According to r2SCAN+rVV10, the reaction O-H* + Ru(EtCp)2 → O-Ru(EtCp)* + EtCpH (Ru(EtCp)2 = bis(ethylcyclopentadienyl)ruthenium) at a full inhibitor layer of (3-aminopropyl)triethoxysilane (bound by APTES + H* → SiC7H18NO2* + C2H6O; 1.4 per nm²) on a-SiO2 (4.1 OH/nm²) (in-plane cell area 1.45 nm²) (remark: an unconfirmed saddle; one patch of a glass that a learned potential made; the slab has a lower form) has a qB(reacting O, TS) from Bader charge analysis of -1.54 e, a qB(reacting H, TS) from Bader charge analysis of 0.26 e, a qB(reacting Ru, TS) from Bader charge analysis of 0.79 e and a qB(reacting C, TS) from Bader charge analysis of -0.14 e.

According to r2SCAN+rVV10, the reaction O-[C3H9Si]* + Hf(NMe2)4 → O-Hf(NMe2)3* + [C3H9Si]NMe2 (Hf(NMe2)4 = tetrakis(dimethylamido)hafnium) at a full inhibitor layer of (dimethylamino)trimethylsilane (bound by SiMe3(NMe2) + H* → SiC3H9* + C2H7N; 2.7 per nm²), less one molecule per cell, on a-Al2O3 (7.2 OH/nm²) (in-plane cell area 1.11 nm²) (remark: one patch of a glass that a learned potential made; the slab has a lower form) has a qB(reacting O, TS) from Bader charge analysis of -1.57 e, a qB(reacting Si, TS) from Bader charge analysis of 2.98 e, a qB(reacting Hf, TS) from Bader charge analysis of 2.48 e and a qB(reacting N, TS) from Bader charge analysis of -1.41 e.

According to r2SCAN+rVV10, the reaction HfCl4 → HfCl3* + Cl* at a full inhibitor layer of 3-hexyne (bound by hexyne + H* → C6H11*; 2.5 per nm²) on a-HfO2 (6.7 OH/nm²) (in-plane cell area 1.19 nm²) (remark: includes a rearrangement of the surface; one patch of a glass that a learned potential made) has a qB(reacting O, TS) from Bader charge analysis of -1.33 e and a qB(reacting Cl, TS) from Bader charge analysis of -0.67 e.